Computed values

At the DFT (PBEsol) level, LuBiO4 (P21/c) shows a GH of 46.65 GPa, a Hill Young's modulus EH of 123.1 GPa, an isotropic Poisson ratio (VRH) of 0.319, a polycrystalline P-wave velocity of 4.281 km/s and an aggregate shear-wave velocity VS of 2.206 km/s.
At the DFT (PBEsol) level, β-cesium lead iodide shows a GH of 6.35 GPa, a Hill Young's modulus EH of 16.97 GPa, a ΔE (vs. Pnma phase) of 26.51 meV/atom, an isotropic Poisson ratio (VRH) of 0.336 and a polycrystalline P-wave velocity of 2.250 km/s.
According to MACE-MPA-0 (machine-learned potential), Zn7Cu (Fmmm) has a GH of 19.01 GPa, a Hill Young's modulus EH of 52.38 GPa, an isotropic Poisson ratio (VRH) of 0.378, a polycrystalline P-wave velocity of 3.573 km/s, an aggregate shear-wave velocity VS of 1.585 km/s and a Debye temperature from elastic constants of 219.4 K.
In experiments on S (Fddd), the Young's modulus is 19.5 GPa. In experiments on S (amorphous, glassy), the Poisson's ratio is 0.379 (273 K). In experiments on S (orthorhombic, Fddd), the shear modulus is 5.3 GPa (single crystal, 298 K, isotropic aggregate value). According to PET-OMAD-S+D3(BJ) (machine-learned potential), S (C2221) has a GH of 10.85 GPa, a Hill Young's modulus EH of 27.55 GPa and an isotropic Poisson ratio (VRH) of 0.270.
At the PET-OMat-S (machine-learned potential) level, TiIr2B4 (Immm) shows a GH of 133.0 GPa, a Hill Young's modulus EH of 344.9 GPa, an isotropic Poisson ratio (VRH) of 0.296, a polycrystalline P-wave velocity of 6.240 km/s, an aggregate shear-wave velocity VS of 3.357 km/s and a Debye temperature from elastic constants of 525.8 K.
According to PET-OMat-S (machine-learned potential), ordered Ta0.5Nb0.5Ti2Mo (P-4m2) has a GH of 29.26 GPa, a Hill Young's modulus EH of 82.35 GPa, a C11 of 187.4 GPa, a C12 of 126.9 GPa, a C13 of 128.5 GPa and a C33 of 186.6 GPa.
At the PET-OMAD-S (machine-learned potential) level, ScAgZn4 (P6_3mc) shows a GH of 29.99 GPa, a Hill Young's modulus EH of 81.23 GPa, a C11 of 137.9 GPa, a C12 of 82.92 GPa, a C13 of 62.23 GPa and a C33 of 145.6 GPa.
According to PET-OMat-S (machine-learned potential), FeCo2Rh (I4/mmm) has a GH of 72.70 GPa, a Hill Young's modulus EH of 180.9 GPa, a ΔE (vs. I-4m2 phase) of 5.29 meV/atom, an isotropic Poisson ratio (VRH) of 0.244, a polycrystalline P-wave velocity of 4.750 km/s and an aggregate shear-wave velocity VS of 2.764 km/s.
According to BEEF-vdW, ordered In0.5Ga0.5P0.5Sb0.5 (P3m1) has a GH of 27.70 GPa, a Hill Young's modulus EH of 69.70 GPa, a C11 of 89.17 GPa, a C12 of 32.24 GPa, a C13 of 20.45 GPa and a C33 of 107.7 GPa.
According to r2SCAN meta-GGA, CoSnCl6 (R-3) has a GH of 22.68 GPa, a Hill Young's modulus EH of 55.44 GPa, a C11 of 54.52 GPa, a C12 of 12.61 GPa, a C13 of 24.17 GPa and a C33 of 78.47 GPa.
According to PET-MAD-S 1.6+D3(BJ) (machine-learned potential), Be2Mg5S4Se3 (R3m) has a GH of 21.65 GPa, a Hill Young's modulus EH of 57.92 GPa, a C11 of 88.20 GPa, a C12 of 44.23 GPa, a C13 of 37.80 GPa and a C33 of 122.4 GPa.
According to MACE-MPA-0 (machine-learned potential), Au4NiGa (Cmmm) has a GH of 24.74 GPa, a Hill Young's modulus EH of 69.76 GPa, an isotropic Poisson ratio (VRH) of 0.410, a polycrystalline P-wave velocity of 3.228 km/s, an aggregate shear-wave velocity VS of 1.263 km/s and a Debye temperature from elastic constants of 167.9 K.
At the SevenNet-l3i5 (machine-learned potential) level, Ru3PdGa4 (R-3m) shows a GH of 28.28 GPa, a Hill Young's modulus EH of 80.54 GPa, a C11 of 212.9 GPa, a C12 of 164.6 GPa, a C13 of 152.2 GPa and a C33 of 227.8 GPa.
At the DFT (PBEsol) level, cesium sodium indium chloride (Fm-3m) shows a GH of 11.90 GPa, a Hill Young's modulus EH of 30.17 GPa, a C11 of 42.89 GPa, a C12 of 11.04 GPa and a C44 of 9.78 GPa.
According to MACE-MPA-0 (machine-learned potential), LiAl2NbO6 (R3) has a GH of 71.82 GPa, a Hill Young's modulus EH of 183.8 GPa, a C11 of 279.6 GPa, a C12 of 124.5 GPa, a C13 of 57.35 GPa and a C33 of 232.2 GPa.
At the SOGGA level, Cd4Zn2S3Te3 (P3m1) shows a GH of 17.64 GPa, a Hill Young's modulus EH of 47.77 GPa, a C11 of 83.77 GPa, a C12 of 41.67 GPa, a C13 of 37.10 GPa and a C33 of 91.30 GPa.
At the MACE-MPA-0 (machine-learned potential) level, LaTaN2O (P21/c) shows a GH of 99.41 GPa, a Hill Young's modulus EH of 253.4 GPa, an isotropic Poisson ratio (VRH) of 0.275, a polycrystalline P-wave velocity of 5.978 km/s, an aggregate shear-wave velocity VS of 3.331 km/s and a Debye temperature from elastic constants of 463.9 K.
According to PET-OMat-S (machine-learned potential), CrPt (Pmma) (in the unit cell of VPt) has a GH of 79.24 GPa, a Hill Young's modulus EH of 169.1 GPa, an isotropic Poisson ratio (VRH) of 0.067, a polycrystalline P-wave velocity of 3.446 km/s, an aggregate shear-wave velocity VS of 2.348 km/s and a Debye temperature from elastic constants of 314.1 K.
At the PET-MAD-S 1.6 (machine-learned potential) level, sodium hydrogen selenide (P2_1/m) shows a GH of 9.89 GPa, a Hill Young's modulus EH of 25.44 GPa, an isotropic Poisson ratio (VRH) of 0.286, a polycrystalline P-wave velocity of 3.337 km/s, an aggregate shear-wave velocity VS of 1.827 km/s and a Debye temperature from elastic constants of 226.3 K.
At the MACE-MPA-0+D3(BJ) (machine-learned potential) level, CaBi2O4 (Fd-3m) shows a GH of 28.75 GPa, a Hill Young's modulus EH of 79.09 GPa, a C11 of 135.1 GPa, a C12 of 91.34 GPa, a C44 of 34.52 GPa and an isotropic Poisson ratio (VRH) of 0.376.
At the PET-OMat-S (machine-learned potential) level, Mo4Ru5Al (P4/mmm) shows a GH of 103.0 GPa, a Hill Young's modulus EH of 271.9 GPa, a C11 of 401.2 GPa, a C12 of 131.0 GPa, a C13 of 221.4 GPa and a C33 of 321.5 GPa.
According to SevenNet-0 (machine-learned potential), InSbP2O8 (C2/m) has a GH of 17.44 GPa, a Hill Young's modulus EH of 44.72 GPa, an isotropic Poisson ratio (VRH) of 0.282, a polycrystalline P-wave velocity of 3.828 km/s, an aggregate shear-wave velocity VS of 2.110 km/s and a Debye temperature from elastic constants of 283.5 K.
At the r2SCAN+rVV10 level, MnPtSe4 (C2/m) shows a GH of 21.02 GPa, a Hill Young's modulus EH of 53.21 GPa, a largest on-site spin moment of 3.482 Bohr magnetons and an isotropic Poisson ratio (VRH) of 0.266.
According to MACE-MPA-0 (machine-learned potential), TaNb2WCo8 (P3m1) has a GH of 75.57 GPa, a Hill Young's modulus EH of 203.8 GPa, a C11 of 344.2 GPa, a C12 of 174.2 GPa, a C13 of 167.7 GPa and a C33 of 315.0 GPa.